DFT results

free-standing (110)-cut membrane of rutile-structured SnO2 (P42/mnm) comprising 4 cationic layers, (2×1) surface cell of 43 Å², 2 HCl adsorbed per side; one-shot HSE06 on r²SCAN+rVV10 orbitals and geometries (remark: not checked against measurements; sensitive to the arrangement of H); ionization energy shift with respect to the bare film (referenced to the bulk band edge, average of both faces) -0.15 eV
hydroxyl-covered monoclinic HfO2(-111) with OH densities of 2.3 nm⁻² (terminal) and 2.3 nm⁻² (bridging), F atom (bonded to Hf of the surface; accepting an H bond from O; one of 2 alike) of reacted F2 (split into 2 × F (on Hf)), areal coverage of 0.76 per square nanometer; PBEsol ΔSCF on r²SCAN+rVV10 geometries (remark: not checked against measurements; other products may be lower); F 1s XPS chemical shift referenced to the F-bonded F atom of gas-phase F2 -7.60 eV
reaction MoClBr3(g) → MoBr3(g) + Cl(g); B2GP-PLYP-D3(BJ)//ωB97X-D3(BJ) (remark: not checked against measurements); bond dissociation energy (BDE) at 0 K 3.59 eV
Si(001)-2×1 surface without adsorbates, band of the bend of SiH bonded to three Si (2 modes per cell) at the reacting site after the step Ge2H6(g) → Ge2H5* + H* (at neighbouring atoms of two dimers in one row (bare Si and bare Si)), slab model with a cell area of 2.4 nm²; rev-vdW-DF2 (remark: the product may have lower forms); intensity-weighted harmonic frequency ΣI_iω_i/ΣI_i 600 cm-1
InGaZnO4 (amorphous), Zn atom (neighbours O at 1.87, 1.91, 1.98 and 2.04 Å; nearest metal Zn at 2.83 Å), sample 7, generated by quenching, no defect introduced; r²SCAN ΔSCF (remark: not checked against measurements; a learned potential made the glass); Zn 2p chemical shift in binding energy, referenced to the average of all Zn sites in the defect-free film -0.26 eV
gas-phase ion-pair formation e⁻ + ZrCpBr3 → ZrCpBr2⁺ + Br⁻ + e⁻; ωB97M-V//ωB97X-D3(BJ) (remark: not checked against measurements); thermodynamic threshold (T = 0 K) 7.58 eV
RuAl (Pm-3m), freestanding (110) thin film (t = 1.48 nm), at 300 K, for charge transport in the [001] direction in a slab of 7 atomic planes; PBEsol + non-self-consistent spin-orbit coupling on rescaled r²SCAN geometries (remark: not checked against measurements; functionals differ widely on its moments); ballistic conductance per unit width at E − E_F = -0.2 eV 22.6 G₀/nm; ballistic conductance per unit width at E − E_F = -0.1 eV 21.9 G₀/nm; ballistic conductance per unit width at E − E_F = +0.1 eV 20.6 G₀/nm; ballistic conductance per unit width at E − E_F = +0.2 eV 19.2 G₀/nm
gas-phase dissociative electron attachment e⁻ + HfH(NMe2)3 → HfH(NMe2)2⁻ + NMe2; ωB97M-V//ωB97X-D3(BJ) (remark: not checked against measurements); thermodynamic threshold (T = 0 K) 4.28 eV